RbCuInBr6 (rubidium copper indium bromide) [P1, #1] by r2SCAN+rVV10 → density of states effective mass for electrons 10 m_e, NC (300 K) 8.4e+20 per cm³, energy offset of the next same-spin conduction band 1.65 eV, hole eff. mass 10 m_e, hole DOS mass mdh 7.1 m_e, NV (300 K) 4.7e+20 per cm³
Au3P (gold phosphide) [Pmmn, #59] by DFT-r2SCAN → free-carrier plasma frequency 4.09 eV, Fermi velocity vF (rms) 6.69 ×10⁵ m/s, bulk resistivity × electron mean free path 21.2 ×10⁻¹⁶ Ω m², min. plasma freq. 3.14 eV, ωp,max 5.18 eV, best-axis ρλ 13.5 ×10⁻¹⁶ Ω m²
Li-Au-In compound Li8AuIn2 [R-3m, #166] by DFT-r2SCAN → lightness (L*) 91, a* (CIELAB colour) -7, b* 20, C*ab 21
ScNi5In7 [Imm2] by DFT-r2SCAN → lightness (L*) 78, a* (CIELAB colour) -3, b* -1, C*ab 3
Sc2InS (scandium indium sulfide) [R3m, #160] by DFT-r2SCAN → bulk modulus 80 GPa
rock-salt HoAs by DFT-HSE06 (remark: 4f levels left out) → computed bandgap 0.00 eV
CsTmS2 (cesium thulium sulfide) [R-3m, #166] by r2SCAN+rVV10 → CBM effective mass 0.45 m_e
Mn-Co-Pd-Ga compound MnCoPdGa [F-43m, #216] by DFT-r2SCAN → lightness (L*) 78, a* (CIELAB colour) -6, b* 12, C*ab 13
Ba3Sc2AmO9 (barium scandium americium oxide) [P-3m1, #164] by DFT-r2SCAN → nearest-neighbour bond length d(Sc–O) 2.03 Å, nearest-neighbour bond length d(Am–O) 2.06 Å, nearest-neighbour bond length d(Ba–O) 2.89 Å
Tl2MgF8 [C2/m] by DFT-HSE06 → computed bandgap 4.30 eV
CoSc7I12 (cobalt scandium iodide) [R-3, #148] by r2SCAN+rVV10 → computed smallest valence-to-conduction band separation at the same k-point 0.37 eV, computed electronic band gap Eg with SOC included 0.32 eV
NiPd4Se8 (nickel palladium selenide) [R-3m, #166] by DFT-r2SCAN → mean Ni Bader volume 11.7 Å³, mean Pd Bader volume 15.7 Å³, mean Se Bader volume 25.2 Å³
Ac2CuIrO8 [P-1] by DFT-HSE06 → computed smallest valence-to-conduction band separation at the same k-point 1.08 eV
La-Ni-Pd compound LaNiPd [P-6m2, #187] by DFT-r2SCAN → ε2 at 3 eV excluding the intraband (Drude) term 14, ε2 at 5 eV excluding the intraband (Drude) term 7.4
PbPtNpO6 [P-31c] by DFT-r2SCAN → mean Pb Bader volume 22.1 Å³, mean Pt Bader volume 12.7 Å³, mean Np Bader volume 14.3 Å³, mean O Bader volume 14.5 Å³
Cs3NaHg2Cl8 (cesium sodium mercury chloride) [P-3m1, #164] by DFT-r2SCAN → r2SCAN band gap before spin-orbit correction 3.33 eV
Sr2RhAs (strontium rhodium arsenide) [Amm2, #38] by r2SCAN+rVV10 → real part ε1 of the complex permittivity for 633 nm light 3.5, ε2 at 633 nm 18
BaSrAg2H6 (barium strontium silver hydride) [C2/c, #15] by r2SCAN shifted to the HSE06 gap → computed onset energy in excess of the band gap Eg 0.28 eV, E_onset (direct absorption, α = 10/μm) 2.49 eV, 589 nm absorption coefficient due to k-conserving transitions 6.1 per μm, maximum theoretical PV efficiency for a 0.5-micrometer-thick absorber (direct absorption only) 23.9 %
K2Li2NpSe4 (potassium lithium neptunium selenide) [C2/m, #12] by r2SCAN+rVV10 shifted to the HSE06 gap → static refractive index n(0) 2.22, optical dielectric constant 4.92, n(589 nm) 2.38, long-wavelength Δn 0.117, birefringence (λ = 589 nm) 0.172, E_onset (direct absorption, α = 1/μm) 2.47 eV
LiAs (lithium arsenide) [P21/c, #14] by r2SCAN+SOC → VB spin splitting 0.00 meV, valence-band spin-splitting coefficient α 0.00 eV Å, conduction-electron spin splitting 0.00 meV, CB spin-splitting coefficient α 0.00 eV Å
BaNi5Ge2 (barium nickel germanide) [Immm, #71] by DFT-r2SCAN → density of electronic states at εF 0.63 per eV per atom
BiAs2S4 [P1, #1] by r2SCAN+rVV10 → C45 -4.3 GPa, C46 3.3 GPa, C56 -5.0 GPa
Mg2Rh4GaSi [P4/mmm] by DFT-r2SCAN → heat of formation -0.79 eV per atom
Na3Ac2USe6 (sodium actinium uranium selenide) [C2/m, #12] by r2SCAN+rVV10 → b-axis electron effective mass 0.32 m_e, electron effective mass me* at 8° from the (001) normal 0.52 m_e, me* at 8° from a 0.72 m_e
Ba2Pd6SnSb (barium palladium tin antimonide) [C2/m, #12] by DFT-r2SCAN → Ba 5d PDOS at EF (states/eV/Ba atom) 0.23, Pd 4d PDOS at EF (states/eV/Pd atom) 0.27, Sn 5s PDOS at EF (states/eV/Sn atom) 0.020, Sn 5p PDOS at EF (states/eV/Sn atom) 0.71, Sb 5s PDOS at EF (states/eV/Sb atom) 0.043, Sb 5p PDOS at EF (states/eV/Sb atom) 0.64
BaMg2BiSb (barium magnesium bismuth antimonide) [P3m1, #156] by r2SCAN+rVV10 shifted to the HSE06 gap → ordinary refractive index at 589 nm 4.13, RI at 589 nm (along c) 4.52
CaSc3Se4 (calcium scandium selenide) [Cmmm, #65] by DFT-r2SCAN → Ca 3d PDOS at EF (states/eV/Ca atom) 0.27, Sc 3d PDOS at EF (states/eV/Sc atom) 1.30, Se 4p PDOS at EF (states/eV/Se atom) 0.062
Y4Ti2Nb2O15 (yttrium titanium niobium oxide) [Imm2, #44] by DFT-r2SCAN → CBM effective mass 4.20 m_e
MnBPO4(OH)2 [P3121, #152] by DFT-HSE06 → largest sphere-integrated Mn moment magnitude 4.33 Bohr magnetons
La-Au-Zn compound La2Au4Zn5 [Fmmm, #69] by DFT-r2SCAN → atomic volume 20.1 Å3/atom
C8H32N4O16P4 [P-1] by DFT-HSE06 → computed smallest valence-to-conduction band separation at the same k-point 7.51 eV, computed electronic band gap Eg with SOC included 7.47 eV
Sc-Pt-Ga compound Sc3Pt4Ga4 [Immm, #71] by DFT-r2SCAN → average Bader charge of Sc 1.68 e, average Bader charge of Pt -1.66 e, average Bader charge of Ga 0.40 e